First-principles data

| Formula | Symmetry | Theory | Result |
|---|---|---|---|
| In4Ag2Zr3 | C2/m, no. 12 | r²SCAN | mean Zr Bader volume 17.8 Å^3; mean Ag Bader volume 21.7 Å^3; mean In Bader volume 23.3 Å^3 |
| TiPt4Zn2Ga | P4/mmm | r²SCAN | Re(ε) at 633 nm 3.6; imaginary part of the dielectric constant at a wavelength of 633 nm 19 |
| Ga2ZnFeBa | P4/mmm, no. 123 | r²SCAN | mean Bader charge on barium atoms 1.17 e; mean Bader charge on iron atoms -0.32 e; mean Bader charge on zinc atoms -0.22 e; mean Bader charge on gallium atoms -0.31 e |
| KRbPoSe4 | Cm, no. 8 | r²SCAN+rVV10 | mean Rb Bader volume 26.7 Å^3; mean K Bader volume 21.9 Å^3; mean Po Bader volume 36.3 Å^3; mean Se Bader volume 33.7 Å^3 |
| NpCrK2Te4 | P2/m, no. 10 | r²SCAN+rVV10 | local magnetic moment on Cr 3.43 μ_B; local magnetic moment on Np 3.75 μ_B |
| SnNbScC | P-6m2, no. 187 | r²SCAN | volume 16.6 Å3/atom |
| Ir2Mn2Ca3O12 | P1, no. 1 | r²SCAN+U | modulus of rigidity 75.4 GPa; Young's modulus E 192 GPa; ν 0.27; ρ 6.26 g cm⁻³; bulk modulus 139 GPa; A^U 0.16 |
| C13H14MnNO3 | C2, no. 5 | r²SCAN+rVV10 | mean Bader charge on nitrogen atoms -1.27 e; mean Bader charge on hydrogen atoms 0.07 e; mean Bader charge on manganese atoms 1.03 e; mean Bader charge on carbon atoms 0.22 e; mean Bader charge on oxygen atoms -1.24 e |
| MoWV | Cm, no. 8 | r²SCAN | 450 nm reflectance 58 %; 550 nm reflectance 56 %; 633 nm reflectance 58 %; 650 nm reflectance 59 % |
| NH9P2O8 | P2_1/c, no. 14 | r²SCAN+rVV10 | electron effective mass along an axis tilted 4 degrees from [101] 0.54 m0; electron mass transverse to that direction 0.51 m0 |
| ZrPd2Au6 | C2/m | r²SCAN | mean Zr Bader volume 12.3 Å^3; mean Pd Bader volume 16.4 Å^3; mean Au Bader volume 18.3 Å^3 |
| InLiK2As2 | Cmce, no. 64 | HSE06 | theoretical bandgap 1.42 eV |